Compound  Case  Functional  Remark  E_slab+ads − E_slab − E_ads,free [eV]
HCOOH on NH2/OH/NH-terminated amorphous Si2N2O (1.7/3.4/3.4 groups per nm²)  molecular adsorption, coverage 0.85 nm⁻²  HSE06-D3//r²SCAN+rVV10  not checked against measurements; one small patch, and a learned potential made the glass; the surface is metastable, as it has a lower form  -0.93